DFT results

We ran PBE on β-N4Si3 (+2% uniaxial deformation along [11-20]) and found that its lattice constant c is 2.921 angstrom, its ρ is 3.100 g/cm^3, its ⟨dNN⟩ is 1.749 angstrom, its minimum first-shell coordination distance d_min of Si is 1.746 angstrom, its largest Si–ligand distance in the first coordination shell is 1.760 angstrom and its average Poisson strain is -0.534 %. When unstrained N4Si3 (β, P63/m) is measured, a = 7.59, c = 2.9 Å and the density is 3.1 g/cm³ (ceramic, hot-pressed). When cubic O7Pt2Y2 in Fd-3m is calculated with HSE06, the calculated lowest direct bandgap is 3.791 eV. When monoclinic Ni2PdSb4Zn in P2/m (+3% biaxial (100) strain at constant perpendicular cell length) is calculated with MACE-MPA-0 (machine-learned potential), the ΔE vs. the undeformed cell is 20.29 meV atom⁻¹ and the average in-plane stress (tensile positive) is 5.004 GPa. When trigonal BGa2InP4 in P3m1 (P3m1 atomic arrangement with 30% mixed pairs) is calculated with GFN1-xTB (tight binding), the volume per atom is 20.6 A^3/atom. When cubic HfO4Si in F-43m is calculated with HSE06@PBE, the calculated lowest direct bandgap is 6.378 eV. We ran HSE06 on trigonal AsHfI in P3m1 (biaxial ε∥ = +2%, (0001) plane) (remark: doubtful: the step to a band edge, which was taken from another method's bands, may not hold here) and found that its calculated E_gap is 2.02 eV. When tetragonal ordered Cd0.5Hg0.5Se in P-4m2 (biaxial ε∥ = +0.5%, (001) plane) is calculated with WC, the lowest zone-centre optic mode frequency (negative when imaginary) is 25.03 1/cm. We ran rev-vdW-DF2 on orthorhombic AlNbO6Pb2 in Amm2 (Amm2 atomic arrangement with 67% mixed pairs) (remark: doubtful: it includes the strain energy of another functional's geometry) and found that its ΔEf is -2.32 eV/atom. We ran PBE on fcc Pt and found that its elastic stiffness c44 is 63.70 GPa, its Voigt-Reuss-Hill Poisson ratio ν_VRH is 0.398, its polycrystalline longitudinal sound velocity is 3.950 km/s, its speed of sound (shear waves, polycrystal) is 1.627 km/s and its Debye temperature derived from elastic moduli is 219.3 K. Experimentally, Pt (Fm-3m) has a C44 of 76 GPa (fcc), a Poisson's ratio of 0.39 (298 K, annealed), a longitudinal speed of sound of 4080 m/s, or 4.08 km/s (fcc, 293 K), a transverse speed of sound of 1.67 km/s (polycrystal, 293 K) and a Debye temperature of 234 K (bulk value, not surface). When InF3 in R-3c is calculated with HSE06, the calculated lowest direct bandgap is 6.172 eV. Experiment gives InF3 (R-3c) a band gap of 8.2 eV. When tetragonal ordered Hf2Al0.5Ga0.5 in P4/mcc is calculated with PBE, the volume per atom is 20.2 A^3/atom. We ran PBE on In3GaSb4 in P-43m (remark: doubtful) and found that its empirically predicted hardness HV is 2.240 GPa, its polycrystalline longitudinal sound velocity is 3.291 km/s, its speed of sound (shear waves, polycrystal) is 1.663 km/s and its Debye temperature derived from elastic moduli is 169.9 K. We ran PBE on hexagonal B8Ni6TaZr6 in P6/m and found that its highest spin magnetic moment among all atomic sites is 0.000 μB. We ran HSE06@PBE on trigonal ordered Ga0.5Al0.5N in P3m1 and found that its calculated lowest direct bandgap is 4.207 eV. When moncheite (PtTe2) is calculated with PBE, the average DOS within approximately ±0.2 eV of the Fermi level is 0.428 states/eV per atom. We ran r2SCAN on tetragonal Ge2MgO7Sr2 in P-421m (-0.5% uniaxial deformation along [001]) (remark: doubtful) and found that its hole conductivity effective mass (directional harmonic mean) is 6.225 m_0. We ran PET-OMAD-S (machine-learned potential) on orthorhombic Al3AsSb2 in Imm2 (remark: without LO-TO splitting) and found that its ω_max(Γ) is 338 1/cm. When ScAlN2 in R3m (on the lattice of GaAlN2) is calculated with LAK, the calculated lowest direct bandgap is 3.810 eV. When hexagonal C6TaV4W in P-6 (biaxial ε∥ = -0.8%, (0001) plane) is calculated with r2SCAN, the calculated E_gap is 0.00 eV. We ran PBE on trigonal Cd5HgSe8Zn2 in P3m1 (+2% [0001] uniaxial strain, lateral dimensions fixed) and found that its ΔE vs. the undeformed cell is 2.557 meV atom⁻¹ and its uniaxial stress σ (positive in tension) is 1.629 GPa. We ran SevenNet-0+D3(BJ) (machine-learned potential) on rhombohedral BiO3Ti in R-3 (remark: doubtful: it relaxed to a cell whose proportions differ from the given one's by over 8%) and found that its bulk modulus B is 47 GPa. When rock-salt NdSe in Fm-3m is calculated with HSE06, the magnetic moment is 1.62 μ_B/atom. We ran PBEsol on tetragonal CdInSeTe in P4/mmm (+4.5% uniaxial deformation along [110]) and found that its average DOS within approximately ±0.2 eV of the Fermi level is 0.232 states/eV per atom, its Fermi velocity averaged over the Fermi surface is 10.97 10⁵ m/s, its ΔE vs. the undeformed cell is 12.29 meV atom⁻¹ and its uniaxial stress σ (positive in tension) is 3.322 GPa. We ran PBE on orthorhombic Hf2IrNbO8 in Cmm2 and found that its calculated lowest direct bandgap is 0.599 eV.